First-principles data

Q: What does r2SCAN ΔSCF on r2SCAN+rVV10 geometries give for a C atom (in C13H17HfO; bonded to H, 2 C and Hf; one of 8 alike) of the adsorbed product of the step O-H* + Hf(MeCp)2Me(OMe) → O-Hf(MeCp)2(OMe)* + CH4 on α-cristobalite SiO2(101) with 4.9 single silanols per nm² (coverage 0.61 per nm²) (remark: not checked against measurements; the product may have lower forms)?
A: The core-level C 1s binding-energy shift (relative to C bonded to H, 2 C and Hf in gaseous Hf(MeCp)2Me(OMe), 1.42, 1.42 and 2.50 Å from its heavy neighbours) is 0.36 eV, the initial-state part of the C 1s shift (relative to C bonded to H, 2 C and Hf in gaseous Hf(MeCp)2Me(OMe), 1.42, 1.42 and 2.50 Å from its heavy neighbours) is 0.89 eV and the final-state (screening) part of the C 1s shift (relative to C bonded to H, 2 C and Hf in gaseous Hf(MeCp)2Me(OMe), 1.42, 1.42 and 2.50 Å from its heavy neighbours) is -0.53 eV.